Within r2SCAN+rVV10 shifted to the HSE06 gap, La3AlSe6 [Cmc21] is found to have a calculated onset above band gap of 0.24 eV, an onset of direct absorption at 10 per μm of 3.43 eV, a direct absorption at 589 nm of 0.00 per μm and an efficiency of an ideal solar cell 0.5 μm thick by direct absorption of 6.5 %.
orthorhombic GaRh4Ti3 [Pmma] was studied in r2SCAN meta-GGA, where its permittivity at 633 nm (ε1) equals 7.6 and its permittivity at 633 nm (ε2) equals 17.
orthorhombic CCaCo2Ge [Cmcm] was studied in r2SCAN meta-GGA, where its quadrupole coupling size (Co) equals 58.9 MHz, its highest NQR line (Co) equals 12.4 MHz, its field gradient Vzz (Ge) equals 6.77 ×10²¹ V/m², its field gradient's asymmetry (Ge) equals 0.17, its quadrupole coupling size (Ge) equals 32.1 MHz and its highest NQR line (Ge) equals 5.34 MHz.
monoclinic BrF2HPb [P2_1/m] was studied in r2SCAN meta-GGA, where its electron effective mass equals 0.58 electron masses.